Computed values

Compound & Space group & System & Theory & Result \\
\hline
TiZr$_{2}$HfO$_{8}$ & No. 111 & point defect La$_\text{Zr}$, 1 in every 4 substituted & PBEsol & net spin moment of the cell 0.999 μB; largest spin moment on one atom 0.108 μB \\
ZnCdTe$_{2}$ & No. 160 & (11-20) surface, t$_{film}$ = 8.8 Å & PBEsol+D3(BJ) & electron affinity 3.46 eV \\